Calculated properties

Compound & Space group & System & Functional & Remark & Specific surface energy [J m⁻²] \\
\hline
(120)-oriented orthorhombic Ba4Sb2Te surface & Pbam, no. 55 & - & r2SCAN+rVV10 & may be polar & 0.50 \\
(10-11)-oriented rhombohedral C2TiW surface & R3m, no. 160 & - & r2SCAN meta-GGA & - & 3.10 \\
(101)-oriented tetragonal AgGaHgSe4Zn surface & I-4, no. 82 & - & r2SCAN+rVV10 & - & 0.48 \\
Pt7Si2Bi & I4/mmm & (105) surface & r2SCAN meta-GGA & - & 1.16 \\
(111)-oriented monoclinic AgGa2MgNaS6Zn surface & C2, no. 5 & - & r2SCAN meta-GGA & - & 0.49 \\
(10-10)-oriented hexagonal AlC2TaZr2 surface & P63/mmc, no. 194 & - & r2SCAN meta-GGA & - & 1.87 \\
CrMnSi2 & P21 & (102) surface & r2SCAN+rVV10 & - & 2.28 \\
LiWO2 & P-1 & (10-1) surface & r2SCAN meta-GGA & may be polar & 1.71 \\
(10-1)-oriented monoclinic Be12Cu8Sc4Zn3Zr2 surface & C2/m, no. 12 & - & r2SCAN meta-GGA & - & 1.88 \\
(0001)-oriented Ni3Ti-type Pd3Ti surface & - & - & r2SCAN meta-GGA & - & 1.72 \\
Ba6ScAl4IrO15 & Pc & (101) surface & r2SCAN meta-GGA & perhaps lowered by a distortion & 1.17 \\
(10-1)-oriented triclinic HgIn6Te4 surface & P-1, no. 2 & - & r2SCAN+rVV10 & perhaps lowered by a distortion & 0.36 \\
(0001)-oriented rhombohedral AsPdTe2Ti2 surface & R-3m, no. 166 & - & r2SCAN meta-GGA & - & 0.35 \\
(0001)-oriented hexagonal O25Sr10V6 surface & P-6, no. 174 & - & r2SCAN+rVV10 & may be polar & 0.80 \\
(213)-oriented tetragonal Au2Cu2O3 surface & I41/amd, no. 141 & - & r2SCAN meta-GGA & may be polar & 1.00 \\
(100)-oriented cubic CdIn2S2Se2 surface & F-43m, no. 216 & - & r2SCAN meta-GGA & - & 0.39 \\
(11-22)-oriented trigonal CoTe3 surface & P-31m, no. 162 & spin-unpolarized & r2SCAN+rVV10 & - & 0.55 \\
(201)-oriented orthorhombic C4Hf3W surface & Cmmm, no. 65 & - & r2SCAN meta-GGA & - & 1.63 \\
(100)-oriented tetragonal Pt4Rh surface & I4/m, no. 87 & - & r2SCAN meta-GGA & - & 2.14 \\
(20-1)-oriented monoclinic B10BeC4 surface & C2, no. 5 & - & r2SCAN meta-GGA & - & 2.03 \\
(130)-oriented orthorhombic C2GdO4Ti4 surface & Cmc21, no. 36 & - & r2SCAN meta-GGA & - & 1.33 \\
HfNi2Pt & P4/mmm & (001) surface, no spin & r2SCAN meta-GGA & - & 2.44 \\
(10-10)-oriented hexagonal GaHfN2V2 surface & P63/mmc, no. 194 & - & r2SCAN meta-GGA & - & 1.62 \\
(001)-oriented orthorhombic lithium iron(III) oxide surface & Cmc21, no. 36 & - & r2SCAN meta-GGA & may be polar & 0.91 \\
(101)-oriented triclinic In7O24PdY8 surface & P-1, no. 2 & - & r2SCAN meta-GGA & - & 1.24 \\
(10-11)-oriented hexagonal DyNiTl surface & P-62m, no. 189 & spin-unpolarized & r2SCAN meta-GGA & - & 1.21 \\
(20-21)-oriented hexagonal NiSiTi surface & P-62m, no. 189 & - & r2SCAN meta-GGA & - & 2.30 \\
Cu6SnO8 & Fm-3m & (331) surface & r2SCAN+U+rVV10 & - & 1.36 \\
(001)-oriented triclinic MoP2S surface & P-1, no. 2 & - & r2SCAN meta-GGA & - & 0.39 \\
(110)-oriented Ruddlesden-Popper O4Sr2Zr surface & - & - & r2SCAN meta-GGA & - & 0.96 \\
(0001)-oriented hexagonal C6PrSi surface & P6/mmm, no. 191 & - & r2SCAN+D4 & - & 0.19 \\
Tb2Ge2O7 & Fd-3m & (331) surface & r2SCAN meta-GGA & may be polar & 1.55 \\